Q: What does DFT-r2SCAN give for a free-standing 2D crystal of Hf₂ZrTiTe₈?
A: The workfunction is 4.90 eV.

Q: What does DFT-PBEsol give for Ru₃Ir (Pmmn)?
A: The E_form is -0.05 eV atom⁻¹.

Q: What does PET-MAD-S 1.6 (machine-learned potential) give for Ca₂Pd₂Bi (P4/mbm) (remark: doubtful: it relaxed to a cell whose proportions differ from the given one's by over 8%)?
A: The E_form is -0.75 eV atom⁻¹.

Q: What does r²SCAN+rVV10 give for Sr₂AgCu₃P₄ (C222)?
A: The electronic DOS in a window of about ±0.4 eV centered on the Fermi energy is 0.332 states/eV per atom.

Task: estimate the DFT-HSE06 result for Se_O in rutile vanadium(IV) oxide (P4₂/mnm) (x_Se = 25%).
Answer: total magnetic moment per cell 2.283 μB and maximum spin magnetic moment on a single atom 1.161 μB

Task: estimate the DFT (LDA) result for Zn₇Al (Fm3̄m).
Answer: electronic DOS in a window of about ±0.4 eV centered on the Fermi energy 0.297 states/eV per atom

Task: estimate the DFT-PBEsol result for TiPdGe(112̄0) surface (P6̄m2) (6.4 Å thick film).
Answer: workfunction 4.43 eV

Task: estimate the DFT-r2SCAN result for RaRhF₆(112̄0) surface (R3̄m) (7.6 Å thick film) (remark: doubtful: the reference from which the result counts may be unsound).
Answer: surface energy σ 0.20 J/m²